When the reaction HCl(g) → HCl(surface, split or whole) on initially bare wurtzite ZnO(10-10), after adsorbing 1.5 HCl per nm² (1.34 nm² cell) is calculated with RPA@PBEsol//r2SCAN+rVV10 (remark: not checked against measurements), the mean energy change of the reaction on going from zero to this coverage is -2.19 eV.
When NH3(a) → NH2(a) + H(a) on RhAl(110)-Al/Rh is calculated with harmonic transition-state theory on rev-vdW-DF2 (remark: this method missed its lab check on barriers), the log10 of the forward rate coefficient in s⁻¹ at 200 °C is 2.7, the log10 of the forward rate coefficient in s⁻¹ at 300 °C is 4.4, the log10 of the forward rate coefficient in s⁻¹ at 400 °C is 5.6, the log10 of the reverse rate constant in s⁻¹ at 300 °C, per site at unit coverages is 3.0 and the reactive sticking coefficient at 300 °C (log10) is -4.0.
When the gas-phase reaction AlH2(iPr-amd) → AlH2(CH3) + CH3CH(CH3)NCNCH(CH3)CH3 (iPr-amd: N,N'-diisopropylacetamidinate) is calculated with RPBE//PBE0-D3(BJ) (remark: not checked against measurements), the molar reaction enthalpy at 298 K is 196.1 kJ mol⁻¹.
We ran CCSD(T)//ωB97X-D3(BJ) on the gas-phase dissociative electron attachment e⁻ + GaBr2I → GaBrI + Br⁻ (remark: not checked against measurements) and found that its 0 K thermochemical threshold energy is 0.21 eV.
We ran DD-RSH-CAM on Mo on B's site in BN (F-43m) and found that its emission FWHM at 300 K for hole capture in charge state 0 is 0.57 eV.
We ran HISS on Si on N's site next to a vacancy of N in β-Si3N4 (P63/m) (on the N site with 3 Si neighbours at a mean 1.73 Å and the N site with 3 Si neighbours at a mean 1.74 Å, net spin 0 μB at charge +2 and 1 μB at charge +1, in a metastable form at charge +2) (remark: this method missed its lab check) and found that its (+2/+1) thermodynamic transition level above the valence band edge is 1.96 eV and its (+2/+1) thermodynamic transition level below the conduction band edge is 4.66 eV.
When the reaction GaHFCl(g) + e⁻ → GaFCl⁺(g) + H⁻(g) + e⁻ is calculated with r2SCAN-D4//ωB97X-D3(BJ) (remark: not checked against measurements), the 0 K thermochemical threshold energy is 11.31 eV.
We ran r2SCAN on HSE06 geometries on a vacancy of Si in Si2N2O (Cmc21) (charge +1, spin 1/2, about C1 symmetry, nucleus: Si with 1 O at 1.62 Å and 3 N at 1.72 to 1.73 Å, 3.42 Å from the atom with the most spin) (remark: the state is in doubt; the isotropic part lacks core polarization) and found that its isotropic ²⁹Si hyperfine parameter A_iso is 9.26 MHz and its anisotropic ²⁹Si hyperfine constant b (A∥ = a + 2b) is -0.27 MHz.
We ran r2SCAN+rVV10 on the reaction C6H17N2Si* + H2O → SiMe2(NMe2)2 + OH* at a full inhibitor layer of bis(dimethylamino)dimethylsilane (bound by SiMe2(NMe2)2 → SiC6H17N2* + ½ H2; 1.9 per nm²) on bare Ru(0001) surface (1.57 nm² cell) (remark: the reference surface relaxed to a lower form) and found that its dTS(H–C) of the bond formed in the reaction is 1.39 Å, its dTS(O–H) of the bond cleaved in the reaction is 1.23 Å, its dTS(C–Ru) of the bond cleaved in the reaction is 2.42 Å, its shorter of the two scissile nitrogen–ruthenium bond distances at the transition state is 2.32 Å, its longer of the two scissile N–Ru bond lengths in the TS geometry is 2.34 Å and its lower bound on the saddle-point imaginary frequency is 1229 1/cm.
We ran LAK on r2SCAN geometries on a Zn atom (bonded to 4 O at 1.87 to 2.09 Å) in a-InZnO (In:Zn = 1:1) (defect-free, quenched sample 4) (remark: such values missed their lab check; a learned potential made the glass) and found that its electric quadrupole interaction constant C_Q(⁶⁷Zn) is 29.1 MHz.
When the reaction Si-O + H2O → Si-OH + H-O of one molecule with one Si-O bond in amorphous SiO2 (at one 1.65 Å bond picked for a low product, with the attacked Si bonded to 4 O, and the leaving O to 2 Si at an angle of 157° to the bond, with the molecule beside it, before it reacts) is calculated with r2SCAN+rVV10 (remark: a learned potential made the glass), the separation between the Si under attack and the departing O is 1.72 Å, the distance between the attacked Si and the O of the molecule is 1.93 Å, the separation of the migrating hydrogen from the molecule-derived oxygen is 0.98 Å and the O(leaving)–H(transferred) distance is 2.34 Å.
We ran r2SCAN+rVV10 on the reaction Si-N + HF → Si-F + H-N of one molecule with one Si-N bond in non-crystalline SiCN hydrogenated to 39 at.% H (cell formula Si36N22C28H54) (at one 1.76 Å bond picked for a low transition state, with the attacked Si bonded to 1 H, 1 N and 2 C, and the leaving N to 3 Si at angles of 106° and 117° to the bond) (remark: this method missed its lab check on reaction energies; the glass is a bond-switching model) and found that its G(products) − G(reactants) at 25 °C with each gas at 1 bar is -0.79 eV, its G(products) − G(reactants) at 400 °C with each gas at 1 bar is -0.24 eV and its G(products) − G(reactants) at 900 °C with each gas at 1 bar is 0.47 eV.
When a Zr atom (bonded to 3 N and 5 C) of intact adsorbed ZrCp(NMe2)3 on clean RuAl(110) slab (coverage 1.00 per nm²) is calculated with PBEsol ΔSCF on r2SCAN+rVV10 geometries (remark: not checked against measurements; less sure for a transition metal in a compound), the core-level Zr 3d5/2 binding-energy shift (relative to Zr bonded to 3 N and 5 C in gaseous ZrCp(NMe2)3, after adding the adsorbate-free surface's work function) is -0.24 eV.
When I⁺ elimination from CoI(CO)3⁺ in vacuum to yield Co(CO)3 is calculated with ωB97M-V//ωB97X-D3(BJ) (remark: not checked against measurements; includes a large, rough spin-orbit shift; a ground state's spin is unsure), the D(0 K) is 4.51 eV.
We ran r2SCAN+rVV10//rev-vdW-DF2 on C2H6(ads) → C2H5(ads) + H(ads) on the Mo(321) surface (remark: not checked against measurements) and found that its reaction energy with each species adsorbed separately is -1.07 eV.
We ran harmonic transition-state theory on rev-vdW-DF2 on the reaction CuCl* → Cu* + Cl* on Al-terminated θ-CuAl2(001) precovered with 6.8 CH3 per nm² (1.46 nm² cell) (remark: this method missed its lab check on clean surfaces' barriers; the surface itself rearranges; the layer rearranges into a higher form than its reference, and a lower one may exist; an adsorbed atom has sunk below the surface; the saddle has no imaginary mode on a rigid slab) and found that its log10 of the reverse rate constant in s⁻¹ at 300 °C, per site at unit coverages is 4.6.
When the aqueous-phase deprotonation reaction [Co(C3H4N2)(H2O)5]²⁺ → [Co(C3H4N2)(OH)(H2O)4]⁺ + H⁺ (ligand, in any protonation state: imidazole) is calculated with ωB97M-V/C-PCM//B3LYP-D4 with no outer waters and a literature proton hydration energy (remark: the same calculation in ωB97M-V/SMD missed its lab check), the pKa value at 25 °C is 8.3.
We ran RPBE at r2SCAN's lattice on the carbon–oxygen complex (C_Al–O_i) in corundum (Al2O3) (charge -3, C1 symmetry) and found that its average C–O bond length over 2 bonds to the defect C is 1.266 Å and its shortest O–C bond length at the defect is 1.252 Å.
When antimony hopping between interstitial positions in hexagonal La2O3 (path: the lowest for long-range travel within one plane, charge -1) is calculated with HSE06 (remark: not checked against measurements), the lowest principal value of the elastic dipole difference, saddle point minus orientation-averaged ground state (positive = expansive) is 1.3 eV, the intermediate principal value of the saddle-point elastic dipole tensor relative to the orientation-averaged ground state (positive = expansive) is 2.8 eV and the highest principal value of the activation elastic dipole tensor (saddle point minus orientation-averaged ground state, positive for expansion) is 12.4 eV.
When the gas-phase reaction SeH(OiPr) → SeH + OiPr is calculated with ωB97M-V//PBE0-D3(BJ) (remark: not checked against measurements), the bond-breaking enthalpy at 298 K is 214.0 kJ mol⁻¹, the Gibbs free energy change of the reaction at 298 K and 1 bar is 169 kJ mol⁻¹, the Gibbs free energy change of the reaction at 500 K and 1 bar is 138 kJ mol⁻¹ and the Gibbs free energy change of the reaction at 700 K and 1 bar is 107 kJ mol⁻¹.
When an O atom (bonded to 4 In; 3.44 Å from the defect) at an O vacancy holding one H (charge +1; as H on metal; the missing O was bonded to 3 In; nearest metals In at 2.0 Å, In at 2.1 Å, In at 2.2 Å, In at 3.7 Å and In at 3.7 Å) in a-InGaO (In:Ga = 3:1) is calculated with r²SCAN (remark: such values missed their lab check; a learned potential made the glass), the NQCC C_Q for ¹⁷O is -1.24 MHz and the EFG asymmetry parameter η is 0.41.
When B on P's site in zinc-blende AlP (F-43m) (with the pure elements as reservoirs) is calculated with rev-vdW-DF2 with HSE06 band edges (remark: not checked against measurements), the ΔHf (EF = E_VBM + Eg/2) is 3.67 eV and the stable charge state q at midgap EF is -1 e.
We ran vdW-DF2 on H2O on clean Au(111) (coverage 0.86 per nm², intact) (remark: the same calculation in r2SCAN+rVV10 missed its lab check; the real surface's reconstruction is left out) and found that its binding energy to the surface (negative if bound) is -0.20 eV.
We ran PBE0-D3(BJ)//ωB97X-D3(BJ) on the gas-phase dissociative ionization e⁻ + PMe2(NEt2) → PMe2 + NEt2⁺ (rearranged) + 2 e⁻ (remark: not checked against measurements) and found that its 0 K thermochemical threshold energy is 7.93 eV.